First-principles data

We ran HSE06 on r2SCAN geometries on an O atom (bonded to 3 In and 2 Zn; to 3 In and 1 Zn without the defect; 2.79 Å from the defect) at an O vacancy holding one H (charge +1; as H on metal; the missing O was bonded to 2 In and 2 Zn; nearest metals Zn at 2.2 Å, Zn at 2.3 Å, In at 2.3 Å, In at 2.6 Å and In at 3.0 Å) in amorphous In-Zn mixed oxide with a molar In-to-Zn ratio of 2:1 (remark: such values missed their lab check; a learned potential made the glass) and found that its C_Q (e²qQ/h) of ¹⁷O is -1.49 MHz.

We ran r2SCAN ΔSCF on r2SCAN+rVV10 geometries on an N atom (bonded to O, and to 3 Al of the surface) of intact adsorbed NO on bare Al(111) (coverage 0.91 per nm²) (remark: its lab check passed, but had no case like this; at best metastable, as a reacted form is lower) and found that its binding energy of the N 1s photoemission line (zero at the Fermi level, calibrated using one measured line) is 397.50 eV.

We ran DD-PBE0 on HSE06 geometries on Mn on Ga's site next to a vacancy of N in wurtzite GaN [P63mc] (charge 0, spin 5/2, about Cs symmetry, nucleus: Mn with 3 N at 2.06 Å, part of the defect and with the most spin) (remark: not checked against measurements) and found that its nuclear quadrupole coupling constant of ⁵⁵Mn is 56.4 MHz.

We ran HSE06 on a nitrogen–vacancy defect pair (N_P–V_P) in cubic gallium(III) phosphide (charge 0, spin 1/2, about C1 symmetry, nucleus: P with 4 Ga at 2.35 to 2.45 Å, 2.45 Å from the atom with the most spin) (remark: this charge is never the stable one) and found that its ∫(ρ↑ − ρ↓) dV over the atom's Voronoi cell is 0.061 electrons, its l = 0 projected spin population in the atom's PAW sphere is 0.008 electrons, its p contribution to the site's PAW-sphere spin magnetisation is 0.027 electrons and its integrated d spin density inside the atomic PAW sphere is 0.002 electrons.

When gaseous GaBr3(py) (name: tribromo(pyridine)gallium) is calculated with binary-encounter-Bethe (BEB) theory on G0W0 levels//ωB97X-D3(BJ) (remark: this method missed its lab check), the maximum total ionisation cross section by electron impact is 28.2 Å².

We ran LAK on r2SCAN geometries on an O atom (bonded to 1 In and 2 Ga; 2.96 Å from the defect) (the lower in coupling of 2 such) at an O vacancy (charge +2; the missing O was bonded to 1 In, 2 Ga and 1 Zn; nearest metals In at 2.4 Å, Ga at 2.5 Å, Zn at 2.7 Å, Ga at 2.8 Å and Zn at 3.2 Å) in a-In–Ga–Zn–O with cation ratio In:Ga:Zn = 1:4:1 (remark: such values missed their lab check; a learned potential made the glass; includes a lasting rearrangement of the glass; the sign means little, as η is near 1) and found that its C_Q (e²qQ/h) of ¹⁷O is 5.32 MHz.

We ran PBEsol on the Mn impurity on the (0001) surface of hexagonal Ru (ruthenium metal) [P63/mmc, No. 194] (close-packed A step with fourfold microfacet, stepped (01-19) without reconstruction (A and B steps alternate, average terrace width 10.5 Å), step-attached Mn_ad, 8.1 Å of step per adatom) (remark: converged only to about 0.04 eV) and found that its WF shift vs. the pristine surface is -0.07 eV.

When CH3N(CH2)CH2CH(CH3)O* on Al/Cu-terminated θ-CuAl2(101) is calculated with optB88-vdW//rev-vdW-DF2 (remark: the same calculation in rev-vdW-DF2 missed its lab check; the surface itself rearranges), the formation energy ΔEf with respect to gaseous CH4, NH3, H2O and H2 is 2.91 eV.